Simulation summary

| formula | symmetry | case | experiment | method | remark | electron effective mass [m_e] |
|---|---|---|---|---|---|---|
| Pb3CdSeTe3 | Cm | - | - | DFT-PBEsol | - | 0.16 |
| ordered Cd2Ge0.5Si0.5O4 | P2/m | - | - | SOGGA11 | - | 0.22 |
| MgPSe3 | R-3 | - | - | DFT (LDA) | - | 0.58 |
| Pb2LaTaO6 | C2/m | - | - | DFT-PBEsol | - | 0.36 |
| SnZn7S7Se | P3m1 | - | - | PBEsol+D3(BJ) | doubtful: the gap is so narrow that the bands may be inverted | 0.85 |
| Cs2HfBr5I | I4mm | - | - | TASK | doubtful | 1.67 |
| AgGaS2 | P3m1 | -1.5% uniaxial strain along [11-20] | - | SCAN+rVV10 | doubtful: the cells may differ in a second way, such as a distortion that only some of them made, so their differences needn't come from the stated change | 0.46 |
| delafossite CuInO2 | - | [1-100]–[11-20] shear strain: +4.5% | - | DFT (r2SCAN) | - | 0.51 |
| C4H4Cl2 | P-1 | under 1.5 GPa pressure | - | HSE06+D3 | - | 1.02 |
| ordered Zn0.125Cd0.875Se0.125Te0.875 | Pmm2 | - | - | DFT-PBEsol | - | 0.05 |
| GaNbO4 | C2/m | -0.75% uniaxial strain along [100] | - | DFT (r2SCAN) | - | 1.72 |
| corundum-type Mg4Ta2O9 | P-3c1 | +0.75% biaxial strain in the (0001) plane | - | DFT-PBEsol | - | 1.01 |
| 2H-SnS2 | - | - | - | TASK | - | 0.50 |
| Ca2ScAgS4 | P2/m | - | - | GLLB-SC | doubtful | 0.64 |
| 21H-SiC | - | - | SiC (α, P63mc): electron mass 0.6 m_e (averaged effective mass) | PBEsol+D3(BJ) | - | 0.48 |
| CsMg2Cd2As3 | Pmmm | - | - | DFT-PBEsol | - | 0.09 |
| Zn6SnSSe6 | R3m | - | - | DFT-PBEsol | doubtful | 0.36 |
| PbMoO4 | I41/a | under 16 GPa pressure | - | DFT (LDA) | - | 0.77 |
| SiO2 | P6322 | uniaxially strained by -2.4% along [11-20], zero transverse strain | SiO2 (amorphous): electron mass 0.5 m_e (film, tunnelling effective mass, thermally grown thin oxide, Fowler-Nordheim tunnelling) | DFT (r2SCAN) | - | 0.56 |
| Mg2Zn3O5 | Imm2 | -4.5% biaxial strain in the (001) plane | - | DFT (r2SCAN) | - | 0.28 |
| Al2CuAgO4 | P-6m2 | - | - | AK13 | - | 0.88 |
| BeHg3S4 | P-43m | - | - | hybrid DFT (HSE06) | - | 0.14 |
| C10H4Br2N4S4 | P21/c | under 4 GPa pressure | - | rVV10 | - | 1.58 |
| Be2BO3H | R-3c | - | - | hybrid DFT (HSE06) | - | 1.26 |